hydroxylated m-HfO2(-111) with 2.3 terminal and 2.3 bridging OH groups per nm², band of the rock of CH3 bonded to Al and Hf (mixed with the rock of CH3 bonded to Al; 2 modes per cell) at the reacting site after the step O-H* + AlMe3 → O-AlMe2* + CH4, 1.3 nm² surface cell by r2SCAN+rVV10 (remark: such values missed their lab check in r2SCAN+rVV10; the product may have lower forms) => intensity-weighted band centre (harmonic) 587 cm⁻¹